## (010)-oriented HgCu2GeS3Te surface (No. 8), 4.0-Å-thick slab
rev-vdW-DF2 results
ionization potential (IP): 5.81 eV

## Sn5Se6 (No. 12)
HSE results
near-Fermi-level density of states (DOS, window half-width ≈ 0.4 eV): 0.340 states/eV per atom
shear modulus (VRH average): 18.57 GPa
Hill-averaged Young's modulus: 47.27 GPa
VRH Poisson's ratio: 0.273